Calculated properties

## Li₄Sr₃Ge₂N₆ [C2/m]
r2SCAN results
bulk modulus: 92 GPa

## Ba₃NiSb₂O₉ [P3̄m1]
r2SCAN results
bulk modulus: 142 GPa

## CaZnF₄ [I4₁/a]
r2SCAN results
bulk modulus: 78 GPa

## defect chalcopyrite ZnGa2S4 [I-4]
r2SCAN results
bulk modulus: 51 GPa

## Pb₂MoO₅ [C2/m]
r2SCAN results
bulk modulus: 35 GPa

## Mn₅Fe₄O₁₂ [P1̄]
r2SCAN+U results
bulk modulus: 167 GPa

## LiCuO [I4/mmm]
r2SCAN results
bulk modulus: 80 GPa

## CaMg5 [P-62m]
r2SCAN results
bulk modulus: 27 GPa